formula  system  method  remark  lowest segregation energy, referenced to a substitutional site in bulk Ir (negative values favour segregation) [eV]
Cu solute atom in the Σ7 (321)/[-111] symmetric tilt GB in face-centred cubic Ir  one solute atom per 0.83 nm²  RPBE  the same calculation in r2SCAN missed its lab check  -0.15